DFT results

We ran LDA on wurtzite AlN containing 4.17 at.% iron relative to total cations (zero stress, one Al46Fe2N48 special quasirandom structure (SQS), single-domain) (remark: not checked against measurements) and found that its piezoelectric constant e33 is 1.61 C/m², its piezoelectric constant e31 is -0.65 C/m², its piezoelectric constant e15 is -0.34 C/m² and its piezoelectric constant e31,f of a clamped film is -1.16 C/m². We ran PBEsol on polar orthorhombic (Pca21) Hf0.5Zr0.5O2 with Mg on 3.12% of the cation sites, compensating vacancies on 1.56% of the O sites and uncompensated vacancies on 3.12% of the O sites (stress-free, one quasi-random Zr16Hf15MgO61 cell, single domain, axis 1 the long one and 3 along the polarization as counted from fluorite) (remark: not checked against measurements) and found that its piezoelectric constant e33 is -1.27 C/m², its piezoelectric constant e31 is -0.80 C/m², its piezoelectric constant e32 is -1.16 C/m², its piezoelectric constant e15 is 0.00 C/m² and its piezoelectric constant e24 is 0.94 C/m². When Zn-Ta co-doped wurtzite GaN with 16.7% Zn and 8.33% Ta on the cation sites (zero stress, one Ga36Zn8Ta4N48 special quasirandom structure (SQS), single-domain) is calculated with HSE06 (remark: not checked against measurements), the piezoelectric constant e33 is 0.85 C/m², the piezoelectric constant e31 is -0.33 C/m², the piezoelectric constant e15 is -0.22 C/m² and the piezoelectric constant e31,f of a clamped film is -0.59 C/m². When wurtzite AlN containing 33.3 at.% lanthanum relative to total cations ((0001) film, -2% biaxial strain, one Al32La16N48 SQS, single-domain) is calculated with r2SCAN+rVV10 (remark: not checked against measurements), the piezoelectric constant e33 is 0.76 C/m², the piezoelectric constant e31 is -0.86 C/m², the piezoelectric constant e15 is -0.89 C/m² and the piezoelectric constant e31,f of a clamped film is -1.19 C/m². When polar orthorhombic (Pca21) Hf0.5Zr0.5O2 with Ga on 12.5% of the cation sites and compensating vacancies on 3.12% of the O sites (Hf14Zr14Ga4O62 SQS (one configuration), (111) film, in-plane strain +2% biaxial, single domain, long axis labelled 1, polarization axis labelled 3 with its sense taken from the fluorite parent) is calculated with r2SCAN (remark: not checked against measurements; the polar phase is strongly distorted), the piezoelectric constant e33 is -1.68 C/m², the piezoelectric constant e31 is -2.18 C/m², the piezoelectric constant e32 is -1.65 C/m², the piezoelectric constant e15 is -0.27 C/m² and the piezoelectric constant e24 is 0.80 C/m². When wurtzite BeO containing 16.7 at.% magnesium relative to total cations (zero stress, one Be40Mg8O48 special quasirandom structure (SQS), single-domain) is calculated with HSE06 (remark: not checked against measurements), the piezoelectric constant e33 is 0.94 C/m², the piezoelectric constant e31 is -0.39 C/m², the piezoelectric constant e15 is -0.14 C/m² and the piezoelectric constant e31,f of a clamped film is -0.68 C/m². We ran r2SCAN on wurtzite AlN with As on 8.33% of the anion sites (stress-free, Al48N44As4 cell, single domain) (remark: not checked against measurements) and found that its piezoelectric constant e33 is 1.35 C/m², its piezoelectric constant e31 is -0.44 C/m², its piezoelectric constant e15 is -0.27 C/m² and its piezoelectric constant e31,f of a clamped film is -0.78 C/m². We ran LDA on Na-B co-doped wurtzite ZnO with 4.17% Na and 4.17% B on the cation sites (zero stress, one Zn44Na2B2O48 special quasirandom structure (SQS), single-domain) (remark: not checked against measurements) and found that its piezoelectric constant e33 is 1.24 C/m², its piezoelectric constant e31 is -0.63 C/m², its piezoelectric constant e15 is -0.52 C/m² and its piezoelectric constant e31,f of a clamped film is -1.25 C/m². We ran PBEsol on Mg-Si co-doped wurtzite AlN with 16.7% Mg and 16.7% Si on the cation sites ((0001) film, -1% biaxial strain, one Al32Mg8Si8N48 SQS, single-domain) (remark: not checked against measurements) and found that its piezoelectric constant e33 is 1.32 C/m², its piezoelectric constant e31 is -0.67 C/m², its piezoelectric constant e15 is -0.41 C/m² and its piezoelectric constant e31,f of a clamped film is -1.07 C/m². When Ti-doped polar orthorhombic HfO2 (Pca2₁) with Ti on 6.25% of cation sites (Hf30Ti2O64 SQS (one configuration), (111) film, in-plane strain +1% biaxial, single domain, long axis labelled 1, polarization axis labelled 3 with its sense taken from the fluorite parent) is calculated with PBEsol (remark: not checked against measurements), the piezoelectric constant e33 is -1.76 C/m², the piezoelectric constant e31 is -2.96 C/m², the piezoelectric constant e32 is -2.04 C/m², the piezoelectric constant e15 is -0.54 C/m² and the piezoelectric constant e24 is 0.58 C/m². We ran HSE06 on Ce-doped polar orthorhombic ZrO2 (Pca2₁) with Ce on 9.38% of cation sites (σ = 0, Zr29Ce3O64 SQS (one configuration), monodomain, direction 1 = longest axis, direction 3 = +P defined from the fluorite structure) (remark: not checked against measurements) and found that its piezoelectric constant e33 is -1.50 C/m², its piezoelectric constant e31 is -1.95 C/m², its piezoelectric constant e32 is -1.76 C/m², its piezoelectric constant e15 is -0.29 C/m² and its piezoelectric constant e24 is 0.65 C/m². We ran PBEsol on wurtzite Al0.67Sc0.33N containing 16.7 at.% boron relative to total cations (zero stress, one Al24Sc16B8N48 special quasirandom structure (SQS), single-domain) (remark: not checked against measurements) and found that its piezoelectric constant e33 is 2.71 C/m², its piezoelectric constant e31 is -0.70 C/m², its piezoelectric constant e15 is -0.20 C/m² and its piezoelectric constant e31,f of a clamped film is -2.55 C/m². When ferroelectric orthorhombic (Pca2_1) Hf0.5Zr0.5O2 with 1.56% uncompensated oxygen vacancies (per O site) (Hf16Zr16O63 SQS (one configuration), (001) film, in-plane strain -2% biaxial, single domain, long axis labelled 1, polarization axis labelled 3 with its sense taken from the fluorite parent) is calculated with LDA (remark: not checked against measurements), the piezoelectric constant e33 is -1.26 C/m², the piezoelectric constant e31 is -0.68 C/m², the piezoelectric constant e32 is -1.60 C/m², the piezoelectric constant e15 is 0.01 C/m² and the piezoelectric constant e24 is 0.89 C/m². We ran LDA on cation-deficient wurtzite ZnO with 2.08% of cation sites vacant to compensate Hf on 2.08% of cation sites (zero stress, one Zn46HfO48 special quasirandom structure (SQS), single-domain) (remark: not checked against measurements) and found that its piezoelectric constant e33 is 1.51 C/m², its piezoelectric constant e31 is -0.58 C/m², its piezoelectric constant e15 is -0.49 C/m² and its piezoelectric constant e31,f of a clamped film is -1.41 C/m². When GaN in the wurtzite structure ((0001)-oriented film, ε = -3% (biaxial), monodomain) is calculated with r2SCAN+rVV10 (remark: not checked against measurements), the piezoelectric constant e33 is 0.49 C/m², the piezoelectric constant e31 is -0.73 C/m², the piezoelectric constant e15 is -0.48 C/m² and the piezoelectric constant e31,f of a clamped film is -0.85 C/m². We ran PBEsol on Li-Si co-doped wurtzite AlN with 4.17% Li and 8.33% Si on the cation sites (zero stress, one Al42Si4Li2N48 special quasirandom structure (SQS), single-domain) (remark: not checked against measurements) and found that its piezoelectric constant e33 is 1.57 C/m², its piezoelectric constant e31 is -0.61 C/m², its piezoelectric constant e15 is -0.33 C/m² and its piezoelectric constant e31,f of a clamped film is -1.09 C/m².